Calculated properties

Ge dangling bond with mixed back-bonding (two Si, one Ge) near SiO2-covered relaxed Si0.25Ge0.75(001), 1.4 Å into the Si0.25Ge0.75 from interface 1, total charge 0, reaction: Ge• + NH3 → Ge-NH2 + H by r2SCAN (remark: one path at one site in one model; the released atom ends up bonded, not free; an end point may not be fully relaxed; the products have a lower arrangement; not checked against measurements) -> reverse barrier 0.71 eV
α-cristobalite SiO2(101) slab with 4.9 single Si–OH groups per square nanometer of surface, reaction Sn-O-H* + SiMe3(NMe2) → Sn-O-SiMe3* + HNMe2 (next cycle's ligand exchange; following O-H* + SnCl4 → O-SnCl3* + HCl and then O-SnCl3* + H2O → O-SnCl2(OH)* + HCl and then O-SnCl2(OH)* + H2O → O-SnCl(OH)2* + HCl and then O-SnCl(OH)2* + H2O → O-Sn(OH)3* + HCl; the grafted Sn is bonded to one O and one OH of the surface), 1.63 nm² supercell by rev-vdW-DF2//r2SCAN+rVV10 (remark: r2SCAN+rVV10 missed its lab check on barriers; a barrierless path may exist; a higher saddle may lie on the way; the reference surface relaxed to a lower form; the saddle covers only a later part of the step; the saddle covers only part of the step; the starting fragment isn't quite the equation's) -> reverse barrier (from the adsorbed products) 0.69 eV
AlN(10-10), with one NH2 on each top Al and one H on each top N, reaction N-AlMe(OiPr)* + NH3 + NH3 → N-Al(NH2)(OiPr)* + CH4 + NH3 (co-reactant's ligand exchange; following N-H* + AlMe2(OiPr) → N-AlMe(OiPr)* + CH4; the grafted Al is bonded to one N and one NH2 of the surface), 0.93 nm² cell by RPBE//r2SCAN+rVV10 (remark: r2SCAN+rVV10 missed its lab check on barriers; a higher saddle may lie on the way; the saddle covers only a later part of the step; the saddle covers only part of the step) -> reverse barrier (from the adsorbed products) 2.37 eV
amorphous Si2N2O with surface concentrations [NH2] = 1.7 nm⁻², [OH] = 3.4 nm⁻² and [NH] = 3.4 nm⁻², etch step (*N)(*O)2Si(NH2) + HCl(g) → (*N)(*O)2SiCl + NH3(g) (HCl replacing NH2), reacting Si: initial d(Si-O) = 1.63, 1.64 Å, d(Si-N) = 1.71, 1.72 Å, 1.71 Å bond broken, 1.18 nm² supercell by HSE06-D3(BJ)//r2SCAN+rVV10 (remark: r2SCAN+rVV10 missed its lab check on barriers; a higher saddle may lie on the way; its edge-sharing tetrahedra may be unusually reactive; one patch of a glass that a learned potential made; one site of one small amorphous model; the saddle covers only a later part of the step; the saddle covers only part of the step; the surface is metastable, as it has a lower form) -> reverse barrier (from the adsorbed products) 0.87 eV
As dangling bond backed by two Ga and one As, near the Al2O3/As-terminated GaAs(001) interface, 1.6 Å into the GaAs from interface 2, the lower As-terminated (001) face of GaAs against Al2O3, total charge 0, reaction: As-H + H2O → As-OH + H2 by HSE06 (remark: one path at one site in one model; a route with other bond changes is lower; an end point may not be fully relaxed; more than one step, with one saddle converged; a lower spin state wasn't relaxed; not checked against measurements) -> reverse barrier 2.11 eV
clean IrO2(110), etch step CCl4(g) → CCl3 (on 1 Ir) + Cl (on 1 Ir), where the CCl3 is held only through its Cl, with no bond from its C to the surface (CCl4 breaking its C-Cl bond), 1.20 nm² surface cell by r2SCAN+rVV10 (remark: not checked against measurements; a far lower form of the product probably exists) -> reverse barrier 0.06 eV
GaAs(100)-(2×2), ending in As dimers with one H each, etch step *Ga + *AsH + HF(g) + NH3(g) → *Ga-F + *AsH-H + NH3(g) (HF splitting its H-F bond over Ga and AsH, with NH3 as the proton's relay), 1.28 nm² cell by r2SCAN+rVV10 (remark: not checked against measurements; a higher saddle may lie on the way; a lower path may exist; the saddle covers only a later part of the step; the saddle covers only part of the step) -> reverse barrier (from the adsorbed products) 0.33 eV
Si_2O≡Si dangling bond near the Si(001)/HfO2 interface, 0.4 Å into the Si from interface 1, the upper (001) face of Si against HfO2, total charge 0, reaction: Si-H → bare Si + H in a nearby bond by r2SCAN (remark: one path at one site in one model; the products have a lower arrangement; the same calculation in HSE06 missed its lab check) -> reverse barrier 0.13 eV, reaction energy (final less initial state) 2.60 eV